DFT results

PBE+D3(BJ) run on tetragonal Ge2CO2 in I-4m2, tetragonal, (001)-plane biaxial strain: -3% finished: ε(0) = 8.5